BaMgO2 [P3121] by hybrid DFT (HSE06) -> calculated band gap Eg 4.71 eV
Ga5 Pt3 Sm2 [No. 72] by DFT (r2SCAN) -> crystallographic density Dx 11.03 g/cm³, energy relative to competing phases -30 meV per atom, total DOS at the Fermi energy 0.43 per eV per atom
B2 C1 Rh2 Y1 [No. 139], (213) face by DFT (r2SCAN) -> γ_surf 1.95 J/m²
Ba1 Ca2 O9 Si3 [No. 2] by r2SCAN+rVV10 -> modulus of rigidity (G) 46 GPa, tensile modulus 117 GPa
Lu1 O1 P1 Zn1 [No. 166] by perturbation theory (r2SCAN) -> high-frequency dielectric constant ε∞ used in the AMSET calculation 7.8
As2 S5 Tl4 [No. 8] by r2SCAN, static, by perturbation theory -> static SHG d_max (parallel polarizations) 33.55 pm/V, static powder d_eff 22.41 pm/V
Mg2 O8 Ti3 [No. 186], gap: HSE06, wavelength: 589, thickness: 500 by r2SCAN with independent particles and HSE06's gap, where absorption reaches 1 per μm (remark: by direct transitions alone, 0.12 eV above the indirect gap) -> absorption onset (α = 1 μm⁻¹) 4.51 eV
Ge3 Li2 Sr2 [No. 63] by DFT (PBEsol) -> crystallographic density Dx 4.26 g/cm³, energy relative to competing phases 19 meV per atom, total DOS at the Fermi energy 0.44 per eV per atom
ScZr5N4 [C2/m] by linear response in r2SCAN -> dimensionless e-ph coupling constant 0.50
Al1 Ta3 [No. 63] by DFT (r2SCAN) -> modulus of rigidity (G) 82 GPa, tensile modulus 215 GPa
Cu2 Ni1 O5 Si1 [No. 1] by r2SCAN+U -> crystallographic density Dx 4.87 g/cm³, energy relative to competing phases 189 meV per atom
Pd5Al3 [Pbam] by DFT (r2SCAN) -> crystallographic density Dx 8.91 g/cm³, energy relative to competing phases 0 meV per atom, energy of cohesion 4.76 eV/atom, total DOS at the Fermi energy 0.35 per eV per atom; vs experiment: density = 9.073 g/cm³ (X-ray)
As2 Be2 Mg1 [No. 164] by DFT (r2SCAN) -> modulus of rigidity (G) 53 GPa, tensile modulus 130 GPa
Cu5 Si2 [No. 63] by DFT (r2SCAN) -> volume 12.5 Å³ per atom
Ag6 O8 Te1 [No. 2] by r2SCAN+rVV10 -> maximum local magnetic moment 0.54 μB, magnetisation μ0M 0.00 T, E(lowest non-FM order) − E(FM) -2 meV per magnetic atom
hexagonal MnPtGa by DFT (r2SCAN) -> incompressibility 150 GPa